{"formula": "wurtzite MgS(11-20) surface", "sg": "P63mc", "case": "14.1 Å film", "xc": "DFT-LDA", "electron affinity [eV]": 3.54}
{"formula": "ordered Bi2Se0.5Te2.5", "sg": "P2/m", "xc": "r2SCAN+D3(BJ)", "formation energy [eV/atom]": -0.30}
{"formula": "ZrOTe", "sg": "P4/nmm", "case": "sheet, 1 layer", "xc": "rVV10", "calculated smallest direct gap [eV]": 0.978}
{"formula": "Ta2CrFe3", "sg": "R-3m", "xc": "SevenNet-l3i5 (machine-learned potential)", "formation energy [eV/atom]": -0.21}
{"formula": "Zr3N2", "sg": "C2/m", "case": "Hf(Zr) (site 1 of 2), 1 in 21", "xc": "r2SCAN meta-GGA", "substitution energy [eV]": 0.17}
{"formula": "YPdBC", "case": "(100) film, about 9 Å thick (on the ordered crystal's own axes)", "xc": "DFT (PBEsol)", "density of states within about 0.2 eV of the Fermi level [states/eV per atom]": 0.233}
{"formula": "KAuI4O12", "sg": "P1", "case": "Sn(I) (site 3 of 4), 25% Sn", "xc": "r2SCAN meta-GGA", "mean distance from the doped site to its 3 nearest neighbours [Å]": 2.031, "change in volume per atom [%]": -9.830}
{"formula": "Ni4Cu3Zn", "sg": "I4/mmm", "case": "In substituting for Zn, 1 in 4", "xc": "optB86b-vdW", "remark": "doubtful: it includes the strain energy of another functional's geometry", "substitution energy [eV]": 0.10}
{"formula": "BeZnTe2", "sg": "Cm", "xc": "r2SCAN+SOC", "remark": "doubtful: it includes the strain energy of another functional's geometry", "formation energy [eV/atom]": -0.49}
{"formula": "SmPdP(11-20) surface", "sg": "P63/mmc", "case": "8.3 Å film", "xc": "DFT (PBEsol)", "mean distance to the nearest neighbour [Å]": 2.550, "distance between the film's outermost nuclei [Å]": 6.222, "shortest distance between two atoms [Å]": 2.340}
{"formula": "RbZnP(11-20) surface", "sg": "P-6m2", "case": "12.2 Å film", "xc": "DFT (PBEsol)", "electron affinity [eV]": 2.26}
{"formula": "PuNiC2(0 1 0) surface", "sg": "Amm2", "case": "4.5 Å film", "xc": "DFT (PBEsol)", "surface energy [J/m2]": 2.22}
{"formula": "InSnBi(1 1 0) surface", "sg": "F-43m", "case": "5.2 Å film", "xc": "DFT (PBEsol)", "work function [eV]": 4.33}
{"formula": "Hf2NbS3Te3", "sg": "P3m1", "case": "V(Te)× (site 3 of 3), 36-atom cell, from the pure elements", "xc": "DFT-LDA", "remark": "doubtful: it includes the strain energy of another functional's geometry", "formation energy [eV]": 3.18}
{"formula": "Ti4ZnN3", "sg": "P63/mmc", "xc": "AM05", "density of states within about 0.4 eV of the Fermi level [states/eV per atom]": 0.472}
{"formula": "BaZrO3", "sg": "Imma", "case": "Ta substituting for Zr, 1 in 8", "xc": "DFT (PBEsol)", "mean distance from the doped site to its 6 nearest neighbours [Å]": 2.014, "change in volume per atom [%]": -0.705}